DFT results

When B4PAs2Sb [Pmm2] is calculated with r2SCAN, the calculated largest energy gap near the Fermi level is 0.708 eV and the calculated energy gap between occupied and unoccupied states is 0.708 eV.

We ran PBEsol on a neutral Pd vacancy (next to 2 Fe and 10 Pd) in FePd7 [I4/mmm] (32-atom cell) and found that its density of states N(E) averaged over approximately EF ± 0.4 eV is 1.125 states/eV per atom, its degree of spin polarisation around EF is -15.78 %, its cell spin magnetic moment is 20.56 Bohr magnetons and its maximum site-projected spin moment is 3.355 Bohr magnetons.

When a (11-20)-oriented surface of Sc2SeS [P63/mmc] (5.5 Å film) is calculated with PBEsol, the work function is 3.03 eV.

We ran HSEsol+SOC on Ca2Ag [I4/mcm] and found that its density of states N(E) averaged over approximately EF ± 0.2 eV is 0.611 states/eV per atom.